crystal  space group  method  average phonon frequency of the Rb atoms [1/cm]  average phonon frequency of the Co atoms [1/cm]  average phonon frequency of the C atoms [1/cm]  average phonon frequency of the N atoms [1/cm]
Rb<sub>3</sub>Co(CN)<sub>6</sub>  P2<sub>1</sub>/c, #14  r²SCAN  69  337  731  504